Simulation summary

* cubic BaTiO3, -2% biaxial strain parallel to (111): DFT (PBE) energy relative to the unstrained cell 12.84 meV/atom, mean in-plane stress, positive in tension -7.835 GPa
* orthorhombic MnFePtNi (space group Pmmm), +1.6% biaxial strain parallel to (010): DFT (PBE) density of states within about 0.2 eV of the Fermi level 1.065 states/eV per atom, mean Fermi velocity 2.951 10⁵ m/s, spin polarisation near the Fermi level -42.12 %, largest spin moment on one atom 3.228 μB, energy relative to the unstrained cell 3.444 meV/atom, mean in-plane stress, positive in tension 2.628 GPa
* orthorhombic ordered Zr0.5Ti0.5Cu (space group Amm2): DFT (PBEsol) density of states within about 0.2 eV of the Fermi level 1.170 states/eV per atom, mean Fermi velocity 1.919 10⁵ m/s
* orthorhombic TaW (space group Cmmm): PW91 density of states within about 0.2 eV of the Fermi level 0.755 states/eV per atom, mean Fermi velocity 6.306 10⁵ m/s